Compound & Case & Theory & Remark & log10 diff. coeff. (m²/s) at 25 °C & log10 diff. coeff. (m²/s) at 100 °C & log10 diff. coeff. (m²/s) at 400 °C \\
\hline
added chlorine atom in amorphous W$_4$N & neglecting quantum-mechanical tunneling, mean for the set of cells & RPBE + harmonic transition-state theory on rescaled r²SCAN geometries and vibrations & not checked against measurements; a most stable site has a host atom moved to another place, and a lower one may have been missed; an unconverged hop may be higher; mostly host atoms move at a saddle, so the prefactor is poor; for H in metallic glasses such barriers are mostly above the measured ones; a learned potential made the glass; may be off by several orders of magnitude & -56.9 & -46.8 & -29.0 \\